DFT results

amorphous HfO2 surface with an OH density of 6.7 nm⁻², reaction Mo(NMe2)4 → Mo(NMe2)3* + NMe2* (Mo(NMe2)4 = tetrakis(dimethylamido)molybdenum), 1.19 nm² cell / HSE06-D3(BJ)//r2SCAN+rVV10 (remark: not checked against measurements; one patch of a glass that a learned potential made; other bonds change too) / reaction energy (from the separated reactants to the adsorbed products, with the surface annealed): -0.21 eV
α-cristobalite SiO2(101) with 4.9 single silanols per nm², reaction O-H* + MoCl5 → O-MoCl4* + HCl, 1.63 nm² cell, gas at 10 Pa / transition-state theory on r2SCAN+rVV10 (remark: this method missed its lab check on sticking probabilities; a lower path may exist; a proton moves first, over the path's highest saddle) / log10 of the reaction probability per collision (250 °C): -1.9
clean Ru(0001) surface, bis(ethylcyclopentadienyl)ruthenium adsorbed on a full inhibitor layer of phenylphosphonic acid (bound by PhPO3H2 → PC6H6O3* + ½ H2; 1.9 per nm²), less one molecule per cell,, 1.57 nm² cell, gas at 10 Pa / transition-state theory on r2SCAN+rVV10 (remark: not checked against measurements; with estimated vibrations) / log10 of the equilibrium fractional coverage by the intact molecule, ignoring reactions (250 °C): 0.0
clean (100)-oriented TiN surface, tricarbonyl(trimethylenemethane)ruthenium adsorbed on a full inhibitor layer of 1,3-diisopropylimidazol-2-ylidene (bound by IiPr → C9H15N2* + ½ H2; 1.7 per nm²), 1.78 nm² cell / r2SCAN+rVV10 (remark: not checked against measurements; its electronic state is in doubt) / molecular adsorption energy (negative if bound): -0.86 eV
W(110), with half a layer of O in threefold hollows (2×1), reaction [C4H9S]* + Ru(EtCp)2 → EtCp* + [C4H9S]Ru(EtCp) (Ru(EtCp)2 = bis(ethylcyclopentadienyl)ruthenium) at a full inhibitor layer of butanethiol (bound by BuSH → C4H9S* + ½ H2; 5.3 per nm²), less one molecule per cell,, 1.70 nm² cell / r2SCAN+rVV10 (remark: not checked against measurements; a lower path may exist; from a constrained structure, not a true saddle; the reference layer relaxed to a lower form) / transition-state energy (relative to the separated reactants): 3.97 eV / activation barrier (from the adsorbed state): 4.74 eV
bare Cu(111), reaction Co(CO)3(NO) → Co(CO)2(NO)* + CO* at a full inhibitor layer of butanethiol (bound by BuSH → C4H9S* + ½ H2; 6.1 per nm²), less one molecule per cell,, 1.48 nm² cell / optB88-vdW//r2SCAN+rVV10 (remark: not checked against measurements; the inhibitors move aside, over an unknown barrier; the top may be a constrained point on the way into the layer) / transition-state energy (relative to the separated reactants): 0.97 eV / shift of the transition-state energy by the inhibitor (inhibited less uninhibited surface, each at its best site): 1.40 eV